First-principles data

r2SCAN run on indium monoselenide (space group I4/mmm), (110) plane strained biaxially by -3% finished: strain perpendicular to the (110) plane = 1.601 %
HSE06 run on chalcopyrite ZnSiP2 (space group I-42d), -1.6% biaxial strain in the (110) plane finished: strain perpendicular to the (110) plane = 0.970 %